RuTa₄ in I4/m, #87 / HSE06 / calculated bandgap energy: 0.00 eV